We ran the study of a defect (r2SCAN, against HSE06's band edges, with one trapped carrier's self-interaction removed) on the B_Si defect in SiPN3 [Cc, no. 9] and found that its defect formation energy E_f (E_F at midgap, most favorable chemical potentials) is 0.90 eV. When ZrPdSi [Pnma, no. 62] is calculated with DFT (r2SCAN), the K_0 is 172 GPa. When CsRbBa3IrTa3O13 [Cmcm, no. 63] is calculated with r2SCAN+rVV10, the shear modulus of elasticity is 64 GPa and the modulus of elasticity is 164 GPa. We ran DFT (r2SCAN) on Sc4GeS3 [Pnnm, no. 58] and found that its mass per unit volume is 3.86 g/cm³, its formation energy ΔE_cp relative to the most competing phases is 36 meV atom⁻¹, its E_coh is 5.43 eV/atom and its Fermi-level density of states is 0.41 per eV per atom. When GeMoO4 [P21/c, no. 14] is calculated with r2SCAN+U, the magnetization M is 0.0 μB per atom. We ran DFT (PBEsol) on the (0001) surface plane of Zr6Pb3C4 [P-6m2, no. 187] and found that its E_surf is 0.4 J m-2. When the (001) surface plane of VO(AsO4) [P-1, no. 2] is calculated with r2SCAN+rVV10, the ionization potential is 8.6 eV. When Cd4ZnTe2Se3 [R3m, no. 160] is calculated with DFT (r2SCAN), the formation energy from the elements is -0.7 eV/atom. We ran r2SCAN+rVV10 on langasite-type Sr3Al3TaSi2O14 and found that its mass per unit volume is 4.60 g/cm³, its formation energy ΔE_cp relative to the most competing phases is -5 meV atom⁻¹ and its E_coh is 6.61 eV/atom. We ran hybrid DFT (HSE06) on Cu3AuTiS4 [P-43m, no. 215] and found that its magnetization M is 0.0 μB per atom. We ran DFT (r2SCAN) on CsPd2As2 [I4/mmm, no. 139] and found that its K_0 is 32 GPa. We ran DFT (r2SCAN) on Zr2(CN2)N2 [Immm, no. 71] and found that its average volume per atom is 15 Å³/atom. When LaC9 [P6/mmm, no. 191] is calculated with r2SCAN+rVV10, the K_0 is 147 GPa. We ran DFT (r2SCAN) on Y3Ru [Pnma, no. 62] and found that its shear modulus of elasticity is 28 GPa and its modulus of elasticity is 74 GPa. We ran HSE06+D3 on tolbachite (CuCl2) [C2/m] and found that its computed E_g (direct) is 2.89 eV, its mass per unit volume is 3.52 g/cm³ and its formation energy ΔE_cp relative to the most competing phases is -190 meV atom⁻¹. Experimentally, it has a density of 3.4 g/cm³ (monoclinic, 298 K). When the (001) surface plane of InI [Cmcm, no. 63] is calculated with r2SCAN+rVV10, the E_surf is 0.3 J m-2. We ran hybrid DFT (HSE06) on NaBa3Cu2Se3F3 [Pmmn, no. 59] and found that its average volume per atom is 22 Å³/atom. When TiPdAg2 [P2/m, no. 10] is calculated with DFT (r2SCAN), the average volume per atom is 16 Å³/atom. We ran hybrid DFT (HSE06) on Hg2Cd2TeS3 [Cmm2] and found that its computed bandgap is 0.8 eV. When Re4Os11Cu [Amm2, no. 38] (spin polarisation off) is calculated with DFT (r2SCAN), the formation energy from the elements is 0.0 eV/atom. When Ba4Sr3O2(O2)5 [I4/mmm] is calculated with hybrid DFT (HSE06), the average volume per atom is 17 Å³/atom. We ran DFT (r2SCAN) on Ga3GeS4 [P3m1, no. 156] and found that its average volume per atom is 23 Å³/atom. When In3Sn2Te6 [R-3m, no. 166] is calculated with r2SCAN+rVV10, the mass per unit volume is 6.52 g/cm³, the formation energy ΔE_cp relative to the most competing phases is 22 meV atom⁻¹, the E_coh is 3.07 eV/atom and the Fermi-level density of states is 0.30 per eV per atom. We ran DFT (r2SCAN) on BaPtGe [P-6m2, no. 187] and found that its mass per unit volume is 8.44 g/cm³, its E_coh is 4.72 eV/atom and its Fermi-level density of states is 0.891 per eV per atom. We ran hybrid DFT (HSE06) on Mg2NiZn3 [R-3m, no. 166] and found that its formation energy from the elements is -0.2 eV/atom. When ordered Zr0.75Ti0.25C [C2/m, no. 12] is calculated with DFT (r2SCAN), the shear modulus of elasticity is 170 GPa and the modulus of elasticity is 411 GPa. We ran DFT (r2SCAN) on the (010) surface plane of Sc2GaTe [Cmcm, no. 63] and found that its E_vac − E_F is 3.8 eV. We ran DFT (r2SCAN) on Sc3Ti4WTc4Ru4 [Fm-3m] and found that its K_0 is 205 GPa. When the (101) surface plane of ordered In0.5Al0.5P [P41212, no. 92] is calculated with r2SCAN+rVV10, the E_surf is 0.9 J m-2. When Cr4AlB4 [Immm, no. 71] is calculated with DFT (r2SCAN), the maximum local moment m_max is 0.63 μ_B, the spontaneous magnetization is 0.00 T, the magnitude of the spin polarisation P at the Fermi energy is 0.00 % and the E(lowest non-FM order) − E(FM) is -5 meV per magnetic atom. We ran DD-RSH-CAM with spin-orbit coupling on SrGa4Se7 [Pmn21, no. 31] and found that its computed bandgap is 3.2 eV. We ran vdW-DF3-opt2 on ordered Sn0.5Ge0.5Se [Pm, no. 6] and found that its magnetization M is 0.0 μB per atom.